Simulation summary

At the r2SCAN level, cubic Li2PtAl (space group F-43m, cubic) shows a partial density of platinum d states at the Fermi energy of 0.264 per eV per Pt atom.